Simulation summary

| Formula | Symmetry | System | Method | Remark | Defect formation energy [eV] |
|---|---|---|---|---|---|
| monoclinic ordered SnS1.75Se0.25 | Pm | point defect Sn(i)^0, 24-atom cell, μi = μi(pure element) | r2SCAN+D3(BJ) | doubtful | 0.97 |